Computed values

| Compound | Symmetry | Method | Result |
|---|---|---|---|
| CrTiSbO6 | P2/c, No. 13 | PBEsol+U | optical permittivity ε_opt 6.68; minimum optical phonon frequency at q = 0 106 1/cm; highest zone-centre phonon wavenumber with the longitudinal-optical (LO) correction 755 1/cm; static birefringence 1.87; ω_min of the polar optical modes 153 1/cm |
| SrCN2 | Pnnm, No. 58 | HSEsol | optical permittivity ε_opt 3.07; minimum optical phonon frequency at q = 0 67 1/cm; highest zone-centre phonon wavenumber with the longitudinal-optical (LO) correction 2176 1/cm |
| Rb6BaSnNb6O21 | R3 | r2SCAN | optical permittivity ε_opt 4.88; minimum optical phonon frequency at q = 0 106 1/cm; highest zone-centre phonon wavenumber with the longitudinal-optical (LO) correction 831 1/cm; average polar-mode frequency ⟨ω⟩ 205 1/cm |
| silver copper protactinium nitride (AgCuPa2N4) | P-6m2, No. 187 | HSE06 | optical permittivity ε_opt 7.25; minimum optical phonon frequency at q = 0 26 1/cm; highest zone-centre phonon wavenumber with the longitudinal-optical (LO) correction 719 1/cm |
| K2CdSiTe2Se2 | Fmm2 | r2SCANh | optical permittivity ε_opt 5.15; minimum optical phonon frequency at q = 0 53 1/cm; highest zone-centre phonon wavenumber with the longitudinal-optical (LO) correction 413 1/cm |
| beryllium chromium oxide (Be19CrO20) | P-4m2, No. 115 | PBEsol+U, on the structure from r2SCAN+U | optical permittivity ε_opt 3.43 |
| scandium iridium oxide (Sc6IrO12) | R-3, No. 148 | HSE06, on the structure from r2SCAN | optical permittivity ε_opt 5.24 |
| holmium lutetium fluoride (HoLuF6) | Fm-3m, No. 225 | r2SCAN0 | optical permittivity ε_opt 1.83; minimum optical phonon frequency at q = 0 27 1/cm; highest zone-centre phonon wavenumber with the longitudinal-optical (LO) correction 621 1/cm |